HSE06 run on 4H-SiC, (10-10) slab, 10.7 Å film, hydrogen-capped finished: E_vac − E_VBM = 5.61 eV